Simulation summary

compound & space group & case & theory & result & experiment \\
\hline
LiCH3O3 & Pna21 & -1.5% biaxial strain in the (001) plane & r²SCAN+rVV10 & hole mass (harmonic mean over directions) 5.099 m_e; energy relative to the unstrained cell 0.393 meV/atom; mean in-plane stress, positive in tension -0.471 GPa & - \\
NbAlN & P4/nmm & - & PBE & formation energy -0.6 eV per atom & - \\
YRu3Si2 & P6/mmm & +3% biaxial strain in the (10-10) plane, other dimensions held & PET-MAD-S 1.6 (machine-learned potential) & energy relative to the unstrained cell 38.29 meV/atom; mean in-plane stress, positive in tension 12.25 GPa & - \\
W$_{2}$Sn$_{2}$SSe$_{7}$ & P3m1 & - & rev-vdW-DF2 & formation energy -0.2 eV per atom & - \\
ordered Ta$_{0.25}$Nb$_{0.75}$C & Cmmm & -1% biaxial strain parallel to (001) & MACE-MPA-0 (machine-learned potential) & energy relative to the unstrained cell 4.637 meV/atom; mean in-plane stress, positive in tension -6.629 GPa & - \\
zinc blende CdTe & - & -1.2% biaxial strain parallel to (001) & B3LYP & calculated smallest direct gap 1.534 eV & unstrained CdTe (F-43m): band gap = 1.5 eV (bulk) \\
NiC$_{2}$N$_{2}$S$_{2}$ & - & isolated sheet & r²SCAN+rVV10 & electron affinity 4.5 eV & - \\
wurtzite BP & P6$_{3}$mc & - & LDA & bulk modulus 177 GPa & BP (F-43m): bulk modulus = 173 GPa \\
half-Heusler MgCuSb & F-43m & +1.5% biaxial strain in the (001) plane & PBEsol & density of states within about 0.2 eV of the Fermi level 0.149 states/eV per atom; energy relative to the unstrained cell 3.420 meV/atom; mean in-plane stress, positive in tension 1.827 GPa; mean Fermi velocity 6.577 10⁵ m/s & - \\
Al$_{2}$PCl & R$\bar{3}$m & - & PET-OMAD-S (machine-learned potential) & elastic constant C11 75.25 GPa; elastic constant C12 49.43 GPa; elastic constant C13 36.64 GPa; elastic constant C33 56.32 GPa; elastic constant C44 -0.81 GPa & - \\
cubic RbCdF$_{3}$ & - & sheared by +2.25% between the [001] and [110] axes & PBE & mean electronic relative permittivity 2.428; long-wavelength refractive index (mean over directions) 1.558 & - \\
TaCo$_{2}$Al & P4/mmm & ↑↓↑↓ spin stacking of (110) planes & PBEsol & volume 13 Å³ per atom & - \\